Computed values

PBEsol gives a (001) slab of KO4I (I41/a) (13.0 Å thick film) an ionization potential of 7.77 eV.